Simulation summary

## rhombohedral Cd4 S3 Te1 in R3m
r2SCAN+rVV10 results
shear modulus μ: 15 GPa
tensile modulus: 42 GPa